First-principles data

compound	system	theory	remark	result
CH2C(O)CHCC(CC)CC adsorbed on Ru(10-11)	-	rev-vdW-DF2	-	shortest adsorbate-to-substrate C–Ru bond distance 1.97 angstrom; shortest adsorbate-to-substrate O–Ru bond distance 2.06 angstrom; maximum C–C bond distance in the adsorbate 1.48 angstrom; carbon–oxygen bond length in the adsorbate 1.36 angstrom
W(CO)6 adsorbed on bare RuAl(110)	coverage 1.00 per nm², intact	rev-vdW-DF2	at best metastable, as a reacted form is lower in r2SCAN+rVV10	shortest C(adsorbate)-Ru(surface) bond length 1.96 angstrom